At the DFT-r2SCAN level, LaNiGe (No. 62) shows a cell volume per atom of 19.5 Å³ per atom.

According to DFT-r2SCAN, Hf2Ga3Sb (No. 63) has a cell volume per atom of 19.1 Å³ per atom.

According to DFT-r2SCAN, Sr2ZnF6 (No. 15) has a cell volume per atom of 15.6 Å³ per atom.

According to DFT-r2SCAN, W4MoC5 (No. 38) has a cell volume per atom of 10.4 Å³ per atom.